Q: What does RPBE + harmonic transition-state theory on rescaled r²SCAN geometries and vibrations give for diffusion of interstitial B in TaSi2 [P6_222, #180] (fastest diffusion direction, in the (001) plane, p(B2H6) = p(H2) = 1 bar, assuming a dilute solution and no compound formation) (remark: not checked against measurements)?
A: The log₁₀ of the permeability Φ (atoms m⁻¹ s⁻¹) at 100 °C is -17.7, the log₁₀ of the permeability Φ (atoms m⁻¹ s⁻¹) at 400 °C is 2.5 and the log₁₀ of the permeability Φ (atoms m⁻¹ s⁻¹) at 800 °C is 12.1.

Task: estimate the r²SCAN + harmonic transition-state theory result for C migration by the interstitial mechanism in TiSi2 [Cmcm] (in the fastest direction, along [001], under 1 bar each of CH4 and H2, as if the solution stayed dilute and no compound formed) (remark: not checked against measurements).
Answer: log₁₀ of the permeability Φ (atoms m⁻¹ s⁻¹) at 100 °C -40.7, log₁₀ of the permeability Φ (atoms m⁻¹ s⁻¹) at 400 °C -10.2 and log₁₀ of the permeability Φ (atoms m⁻¹ s⁻¹) at 800 °C 4.2

Q: What does r²SCAN+rVV10 + harmonic transition-state theory on rescaled r²SCAN geometries and vibrations give for Br migration by the interstitial mechanism in PtAl2 [Fm-3m] (at rest Br takes a site of Pt and pushes that atom out, under 1 bar of Br2, as if the solution stayed dilute and no compound formed) (remark: not checked against measurements; the lowest interstitial has a host atom off its site, which may take a high barrier to reach; in the undisturbed crystal it would dissolve less, bind to vacancies much more strongly and perhaps move faster; one saddle of the network is mostly a move of host atoms, with an assumed prefactor; reaching this path from the most stable site may cost more)?
A: The log₁₀ of the permeability Φ (atoms m⁻¹ s⁻¹) at 100 °C is -31.3, the log₁₀ of the permeability Φ (atoms m⁻¹ s⁻¹) at 400 °C is -9.1 and the log₁₀ of the permeability Φ (atoms m⁻¹ s⁻¹) at 800 °C is 1.2.

Q: What does PBEsol + harmonic transition-state theory on rescaled r²SCAN geometries and vibrations give for diffusion of interstitial P in Al3Sc [Pm-3m, #221] (P2 pressure of 1 bar, dilute limit assumed, compound phases excluded) (remark: not checked against measurements)?
A: The log₁₀ of the permeability Φ (atoms m⁻¹ s⁻¹) at 400 °C is -0.2.

Task: estimate the r²SCAN + harmonic transition-state theory result for diffusion of interstitial N in Ti [P6_3/mmc, #194] ((001) in-plane, fastest direction overall, N2 gas at 1 bar, extrapolated from infinite dilution assuming no compound forms) (remark: this method missed its lab check on diffusivities; beyond the dilute limit, so only a formal value).
Answer: log₁₀ of the permeability Φ (atoms m⁻¹ s⁻¹) at 100 °C 42.2, log₁₀ of the permeability Φ (atoms m⁻¹ s⁻¹) at 400 °C 31.7 and log₁₀ of the permeability Φ (atoms m⁻¹ s⁻¹) at 800 °C 26.9

Q: What does PBEsol + harmonic transition-state theory on rescaled r²SCAN geometries and vibrations give for diffusion of interstitial N in TiC [Fm-3m, #225] (lowest-energy state has N occupying a C site with that C displaced, N2 partial pressure 1 bar, assuming dilute solution and no compound) (remark: not checked against measurements; the lowest interstitial has a host atom off its site, which may take a high barrier to reach; in the undisturbed crystal it would dissolve less, bind to vacancies much more strongly and perhaps move faster)?
A: The log₁₀ of the permeability Φ (atoms m⁻¹ s⁻¹) at 100 °C is -32.5, the log₁₀ of the permeability Φ (atoms m⁻¹ s⁻¹) at 400 °C is -10.0 and the log₁₀ of the permeability Φ (atoms m⁻¹ s⁻¹) at 800 °C is 0.5.

Q: What does RPBE + harmonic transition-state theory on rescaled r²SCAN geometries and vibrations give for diffusion of interstitial Cl in HfB2 [P6/mmm, #191] (fastest direction: [001], at 1 bar HCl and 1 bar H2, dilute limit, compound formation neglected) (remark: not checked against measurements)?
A: The log₁₀ of the permeability Φ (atoms m⁻¹ s⁻¹) at 100 °C is -173.5, the log₁₀ of the permeability Φ (atoms m⁻¹ s⁻¹) at 400 °C is -88.5 and the log₁₀ of the permeability Φ (atoms m⁻¹ s⁻¹) at 800 °C is -49.0.

Task: estimate the RPBE + harmonic transition-state theory on rescaled r²SCAN geometries and vibrations result for N migration by the interstitial mechanism in V2AlC [P63/mmc] (in the fastest direction, within the (001) plane, under 1 bar each of NH3 and H2, as if the solution stayed dilute and no compound formed) (remark: not checked against measurements; one saddle of the network is mostly a move of host atoms, with an assumed prefactor; beyond the dilute limit, so only a formal value).
Answer: log₁₀ of the permeability Φ (atoms m⁻¹ s⁻¹) at 400 °C 7.6 and log₁₀ of the permeability Φ (atoms m⁻¹ s⁻¹) at 800 °C 13.7

Task: estimate the PBEsol + harmonic transition-state theory on rescaled r²SCAN geometries and vibrations result for diffusion of interstitial S in W [Pm-3n, #223] (S2 pressure of 1 bar, dilute limit assumed, compound phases excluded) (remark: not checked against measurements).
Answer: log₁₀ of the permeability Φ (atoms m⁻¹ s⁻¹) at 100 °C -32.3, log₁₀ of the permeability Φ (atoms m⁻¹ s⁻¹) at 400 °C -10.1 and log₁₀ of the permeability Φ (atoms m⁻¹ s⁻¹) at 800 °C 0.2

Task: estimate the PBEsol + harmonic transition-state theory on rescaled r²SCAN geometries and vibrations result for P migration by the interstitial mechanism in WSi2 [I4/mmm] (on the way P takes a site of Si and pushes that atom out, in the fastest direction, along [001], under 1 bar each of PH3 and H2, as if the solution stayed dilute and no compound formed) (remark: not checked against measurements; reaching this path from the most stable site may cost more).
Answer: log₁₀ of the permeability Φ (atoms m⁻¹ s⁻¹) at 100 °C -75.0, log₁₀ of the permeability Φ (atoms m⁻¹ s⁻¹) at 400 °C -31.0 and log₁₀ of the permeability Φ (atoms m⁻¹ s⁻¹) at 800 °C -10.5

Q: What does PBEsol + harmonic transition-state theory on rescaled r²SCAN geometries and vibrations give for diffusion of interstitial S in NbAl3 [I4/mmm, #139] (fastest diffusion direction, nearly isotropic, p(H2S) = p(H2) = 1 bar, assuming a dilute solution and no compound formation) (remark: not checked against measurements; reaching this path from the most stable site may cost more)?
A: The log₁₀ of the permeability Φ (atoms m⁻¹ s⁻¹) at 100 °C is -43.7, the log₁₀ of the permeability Φ (atoms m⁻¹ s⁻¹) at 400 °C is -15.4 and the log₁₀ of the permeability Φ (atoms m⁻¹ s⁻¹) at 800 °C is -1.9.

Q: What does r²SCAN + harmonic transition-state theory give for diffusion of interstitial I in Mo [Im-3m, #229] (HI and H2 partial pressures of 1 bar each, dilute-solution approximation, compound formation neglected) (remark: not checked against measurements; the small cell strains the interstitial, raising its energy; the small cell strains the saddle, raising its energy)?
A: The log₁₀ of the permeability Φ (atoms m⁻¹ s⁻¹) at 100 °C is -141.7, the log₁₀ of the permeability Φ (atoms m⁻¹ s⁻¹) at 400 °C is -71.4 and the log₁₀ of the permeability Φ (atoms m⁻¹ s⁻¹) at 800 °C is -38.7.

Q: What does PBEsol + harmonic transition-state theory on rescaled r²SCAN geometries and vibrations give for I migration by the interstitial mechanism in IrSi [Pnma] (at rest I takes a site of Si and pushes that atom out, in the fastest direction, along [001], under 1 bar each of HI and H2, as if the solution stayed dilute and no compound formed) (remark: not checked against measurements; the lowest interstitial has a host atom off its site, which may take a high barrier to reach; the small cell strains the interstitial, raising its energy; the small cell strains the saddle, raising its energy; one saddle of the network is mostly a move of host atoms, with an assumed prefactor; a lower path may have been missed; reaching this path from the most stable site may cost more)?
A: The log₁₀ of the permeability Φ (atoms m⁻¹ s⁻¹) at 100 °C is -96.3, the log₁₀ of the permeability Φ (atoms m⁻¹ s⁻¹) at 400 °C is -46.0 and the log₁₀ of the permeability Φ (atoms m⁻¹ s⁻¹) at 800 °C is -22.6.

Q: What does RPBE + harmonic transition-state theory on rescaled r²SCAN geometries and vibrations give for diffusion of interstitial N in MoP [P-6m2, #187] (fastest diffusion direction, in the (001) plane, p(NH3) = p(H2) = 1 bar, assuming a dilute solution and no compound formation) (remark: not checked against measurements)?
A: The log₁₀ of the permeability Φ (atoms m⁻¹ s⁻¹) at 100 °C is -49.4, the log₁₀ of the permeability Φ (atoms m⁻¹ s⁻¹) at 400 °C is -16.8 and the log₁₀ of the permeability Φ (atoms m⁻¹ s⁻¹) at 800 °C is -1.5.

Q: What does PBEsol + harmonic transition-state theory on rescaled r²SCAN geometries and vibrations give for diffusion of interstitial N in IrO2 [P4_2/mnm, #136] (resting configuration: N substitutes for O and expels it, in 1 bar NH3 + 1 bar H2, ideal dilute solution without compound formation) (remark: not checked against measurements)?
A: The log₁₀ of the permeability Φ (atoms m⁻¹ s⁻¹) at 100 °C is -69.4, the log₁₀ of the permeability Φ (atoms m⁻¹ s⁻¹) at 400 °C is -27.7 and the log₁₀ of the permeability Φ (atoms m⁻¹ s⁻¹) at 800 °C is -8.2.

Task: estimate the r²SCAN+rVV10 + harmonic transition-state theory on rescaled r²SCAN geometries and vibrations result for diffusion of interstitial Cl in MoSi2 [I4/mmm, #139] (Cl replacing and ejecting Si, fastest direction in the (001) plane, under 1 bar HCl + 1 bar H2, assuming dilute solution and no compound) (remark: not checked against measurements; one saddle of the network is mostly a move of host atoms, with an assumed prefactor).
Answer: log₁₀ of the permeability Φ (atoms m⁻¹ s⁻¹) at 100 °C -122.8, log₁₀ of the permeability Φ (atoms m⁻¹ s⁻¹) at 400 °C -60.3 and log₁₀ of the permeability Φ (atoms m⁻¹ s⁻¹) at 800 °C -31.2

Task: estimate the PBEsol + harmonic transition-state theory on rescaled r²SCAN geometries and vibrations result for diffusion of interstitial N in RuO2 [P4_2/mnm, #136] (resting configuration: N substitutes for O and expels it, in 1 bar NH3 + 1 bar H2, ideal dilute solution without compound formation) (remark: not checked against measurements; run without spin, though r2SCAN would give the crystal moments).
Answer: log₁₀ of the permeability Φ (atoms m⁻¹ s⁻¹) at 100 °C -54.2, log₁₀ of the permeability Φ (atoms m⁻¹ s⁻¹) at 400 °C -19.3 and log₁₀ of the permeability Φ (atoms m⁻¹ s⁻¹) at 800 °C -2.9

Q: What does RPBE + harmonic transition-state theory on rescaled r²SCAN geometries and vibrations give for Cl migration by the interstitial mechanism in Ni2Al3 [P-3m1] (in the fastest direction, within the (001) plane, under 1 bar each of HCl and H2, as if the solution stayed dilute and no compound formed) (remark: not checked against measurements; the lowest interstitial has a host atom off its site, which may take a high barrier to reach; in the undisturbed crystal it would dissolve less, bind to vacancies much more strongly and perhaps move faster; one hop wasn't confirmed by a DFT saddle, so a barrier may be higher; reaching this path from the most stable site may cost more)?
A: The log₁₀ of the permeability Φ (atoms m⁻¹ s⁻¹) at 100 °C is -35.9, the log₁₀ of the permeability Φ (atoms m⁻¹ s⁻¹) at 400 °C is -12.1 and the log₁₀ of the permeability Φ (atoms m⁻¹ s⁻¹) at 800 °C is -1.0.

Q: What does r²SCAN + harmonic transition-state theory give for diffusion of interstitial F in Re [P6_3/mmc, #194] (fastest direction: [001], at 1 bar HF and 1 bar H2, dilute limit, compound formation neglected) (remark: not checked against measurements; reaching this path from the most stable site may cost more)?
A: The log₁₀ of the permeability Φ (atoms m⁻¹ s⁻¹) at 100 °C is -56.8, the log₁₀ of the permeability Φ (atoms m⁻¹ s⁻¹) at 400 °C is -23.8 and the log₁₀ of the permeability Φ (atoms m⁻¹ s⁻¹) at 800 °C is -8.4.

Task: estimate the r²SCAN + harmonic transition-state theory result for diffusion of interstitial S in ScAl [Pm-3m, #221] (S2 pressure of 1 bar, dilute limit assumed, compound phases excluded) (remark: not checked against measurements; the whole cell distorts at a saddle, so it may depend much on the cell's size; beyond the dilute limit, so only a formal value).
Answer: log₁₀ of the permeability Φ (atoms m⁻¹ s⁻¹) at 100 °C 16.5, log₁₀ of the permeability Φ (atoms m⁻¹ s⁻¹) at 400 °C 17.0 and log₁₀ of the permeability Φ (atoms m⁻¹ s⁻¹) at 800 °C 17.3

Task: estimate the PBEsol + harmonic transition-state theory on rescaled r²SCAN geometries and vibrations result for diffusion of interstitial F in VC [Fm-3m, #225] (resting configuration: F substitutes for C and expels it, in 1 bar HF + 1 bar H2, ideal dilute solution without compound formation) (remark: not checked against measurements; run without spin, though r2SCAN would give the crystal moments; the small cell strains the saddle, raising its energy; a lower path may have been missed).
Answer: log₁₀ of the permeability Φ (atoms m⁻¹ s⁻¹) at 100 °C -72.9, log₁₀ of the permeability Φ (atoms m⁻¹ s⁻¹) at 400 °C -31.9 and log₁₀ of the permeability Φ (atoms m⁻¹ s⁻¹) at 800 °C -12.9

Q: What does r²SCAN+rVV10 + harmonic transition-state theory on rescaled r²SCAN geometries and vibrations give for diffusion of interstitial P in Pd [Fm-3m, #225] (P2 pressure of 1 bar, dilute limit assumed, compound phases excluded) (remark: not checked against measurements; run without spin, though r2SCAN would give the crystal moments; beyond the dilute limit, so only a formal value)?
A: The log₁₀ of the permeability Φ (atoms m⁻¹ s⁻¹) at 100 °C is 30.1, the log₁₀ of the permeability Φ (atoms m⁻¹ s⁻¹) at 400 °C is 24.8 and the log₁₀ of the permeability Φ (atoms m⁻¹ s⁻¹) at 800 °C is 22.4.

Q: What does PBEsol + harmonic transition-state theory on rescaled r²SCAN geometries and vibrations give for P migration by the interstitial mechanism in HfN [Fm-3m] (at rest P takes a site of N and pushes that atom out, under 1 bar each of PH3 and H2, as if the solution stayed dilute and no compound formed) (remark: not checked against measurements; the small cell strains the interstitial, raising its energy; the small cell strains the saddle, raising its energy)?
A: The log₁₀ of the permeability Φ (atoms m⁻¹ s⁻¹) at 100 °C is -101.1, the log₁₀ of the permeability Φ (atoms m⁻¹ s⁻¹) at 400 °C is -45.6 and the log₁₀ of the permeability Φ (atoms m⁻¹ s⁻¹) at 800 °C is -19.8.

Q: What does r²SCAN+rVV10 + harmonic transition-state theory on rescaled r²SCAN geometries and vibrations give for diffusion of interstitial H in Ta4N3 [I4/mmm, #139] (quantum tunneling not included, direction of highest diffusivity, lying in the (001) plane, H2 pressure of 1 bar, extrapolated from the dilute limit neglecting compound formation) (remark: not checked against measurements)?
A: The log₁₀ of the permeability Φ (atoms m⁻¹ s⁻¹) at 100 °C is -20.1, the log₁₀ of the permeability Φ (atoms m⁻¹ s⁻¹) at 400 °C is -2.4 and the log₁₀ of the permeability Φ (atoms m⁻¹ s⁻¹) at 800 °C is 5.9.

Q: What does r²SCAN + harmonic transition-state theory give for diffusion of interstitial Br in CoAl [Pm-3m, #221] (Br2 pressure of 1 bar, dilute limit assumed, compound phases excluded) (remark: not checked against measurements; run without spin, though r2SCAN would give the crystal moments; the small cell strains the interstitial, raising its energy; the small cell strains the saddle, raising its energy)?
A: The log₁₀ of the permeability Φ (atoms m⁻¹ s⁻¹) at 100 °C is -132.0, the log₁₀ of the permeability Φ (atoms m⁻¹ s⁻¹) at 400 °C is -65.4 and the log₁₀ of the permeability Φ (atoms m⁻¹ s⁻¹) at 800 °C is -34.5.

Task: estimate the r²SCAN + harmonic transition-state theory result for diffusion of interstitial C in Ag [Fm-3m, #225] (CH4 and H2 partial pressures of 1 bar each, dilute-solution approximation, compound formation neglected) (remark: this method missed its lab check on diffusivities).
Answer: log₁₀ of the permeability Φ (atoms m⁻¹ s⁻¹) at 100 °C -51.0, log₁₀ of the permeability Φ (atoms m⁻¹ s⁻¹) at 400 °C -15.3 and log₁₀ of the permeability Φ (atoms m⁻¹ s⁻¹) at 800 °C 1.5

Task: estimate the r²SCAN+rVV10 + harmonic transition-state theory on rescaled r²SCAN geometries and vibrations result for diffusion of interstitial F in Ta4N5 [I4/m, #87] (via kick-out of N by F, along the fastest direction [001], p(F2) = 1 bar, assuming a dilute solution and no compound formation) (remark: not checked against measurements; one hop wasn't confirmed by a DFT saddle, so a barrier may be higher).
Answer: log₁₀ of the permeability Φ (atoms m⁻¹ s⁻¹) at 100 °C -22.3, log₁₀ of the permeability Φ (atoms m⁻¹ s⁻¹) at 400 °C -4.2 and log₁₀ of the permeability Φ (atoms m⁻¹ s⁻¹) at 800 °C 4.3